## orthorhombic Lu6NiIn2 (Immm, No. 71)
DFT-r2SCAN results
magnetic moment: 0.00 μB/atom

## orthorhombic Ta4BTe (Cmcm, No. 63)
DFT-PBE results
magnetic moment: 0.00 μB/atom

## orthorhombic ordered K0.25Li0.75Br (Pmn2_1, No. 31)
DFT-r2SCAN results
magnetic moment: 0.00 μB/atom

## trigonal LaZnNS (P3m1, No. 156)
r2SCAN+rVV10 results
magnetic moment: 0.00 μB/atom

## tetragonal NbCoC2 (P4/nmm, No. 129)
DFT-r2SCAN results
magnetic moment: 0.00 μB/atom

## tetragonal NaMnGe (P4/nmm, No. 129)
DFT-r2SCAN results
magnetic moment: 1.31 μB/atom

## hexagonal Li10N3Br (P-6m2, No. 187)
DFT-r2SCAN results
magnetic moment: 0.00 μB/atom

## orthorhombic NaMnF4 (Cmm2, No. 35)
r2SCAN+U results
remark: the magnetic order is undecided
magnetic moment: 0.67 μB/atom